DFT results

MoCu(110) in P4/mmm, No. 123, film 5.4 angstroms in thickness by DFT-r2SCAN → density of states within about 0.2 eV of the Fermi level 1.383 states/eV per atom
CaNi4Au8 in C2/m, Ga substituting for Au (14-fold site), 1 in 16 by DFT-HSE06 → density of states within about 0.4 eV of the Fermi level 0.394 states/eV per atom
SrIrNiSb₂(100) in P4/nmm, No. 129, film 13.6 angstroms in thickness by DFT-PBEsol → density of states within about 0.2 eV of the Fermi level 0.637 states/eV per atom
Ti2Nb2CN3 in P4mm, S substituting for N (site 3 of 3), 1 in 12 by DFT-PBEsol → density of states within about 0.4 eV of the Fermi level 0.442 states/eV per atom
LiBaAs in P-6m2 by DD-RSH-CAM → calculated widest gap near the Fermi level 1.318 eV, calculated gap between filled and empty levels 1.318 eV
InBi in P-6m2, (11-20) surface, 5.1 Å film by DFT-r2SCAN → surface energy 0.27 J/m²
ZrZn₃(0001) in P6₃/mmc, No. 194, film 10.8 angstroms in thickness by DFT (LDA) → calculated band gap 0.00 eV
Sc2SbTe in P4/mmm, Se substituting for Te, 1 in 8 by r2SCAN+SOC → density of states within about 0.4 eV of the Fermi level 0.483 states/eV per atom